First-principles data

When Pd3CrTe8 in C2/m is calculated with r2SCAN+rVV10, the E_f is -0.3 eV atom⁻¹.